First-principles data

r2SCAN predicts that VZrP in Pnma, No. 62 (remark: doubtful: it includes the strain energy of another functional's geometry) has an E_f of -1.2 eV atom⁻¹.